Computed values

When a GaAlSe₃(11-20) slab in R3c (9.7 Å film) is calculated with GGA-PBEsol, the mean distance to the nearest neighbour is 2.369 Å, the distance between the film's outermost nuclei is 10.51 Å and the shortest distance between two atoms is 2.277 Å. When an IrGe(100) slab in Pnma (5.6 Å film) is calculated with r²SCAN, the mean distance to the nearest neighbour is 2.420 Å, the distance between the film's outermost nuclei is 4.806 Å and the shortest distance between two atoms is 2.414 Å. When a Na₂CdSnS₄(100) slab in I-4 (6.4 Å film) is calculated with GGA-PBEsol, the mean distance to the nearest neighbour is 2.474 Å, the distance between the film's outermost nuclei is 6.079 Å and the shortest distance between two atoms is 2.337 Å. When a (100) film of Ca₃Mg₂Al₇ (about 14 Å thick (on the ordered crystal's own axes), with Ga for the outermost Al) is calculated with GGA-PBEsol, the mean distance to the nearest neighbour is 2.872 Å. We ran r²SCAN on a La₈Al₂Ge(001) slab in C2/m (6.7 Å film) and found that its mean distance to the nearest neighbour is 3.126 Å, its distance between the film's outermost nuclei is 5.170 Å and its shortest distance between two atoms is 3.071 Å. We ran GGA-PBEsol on a (001) film of Y₃Cu₂Zn₄ (about 8 Å thick (on the ordered crystal's own axes), with Sc for the outermost Y) and found that its mean distance to the nearest neighbour is 2.589 Å, its height between the outermost atoms is 5.334 Å and its distance from a replaced site to the nearest atom of the rest of the film is 2.787 Å. When the (100) surface of Mg2CuInS4 in I-42m (14.0 Å film) is calculated with HSE, the mean distance to the nearest neighbour is 2.394 Å, the distance between the film's outermost nuclei is 14.06 Å and the shortest distance between two atoms is 2.133 Å. When an AgZnInTe₃(010) slab in Cm (4.5 Å film) is calculated with HSE, the mean distance to the nearest neighbour is 2.643 Å, the distance between the film's outermost nuclei is 2.907 Å and the shortest distance between two atoms is 2.581 Å.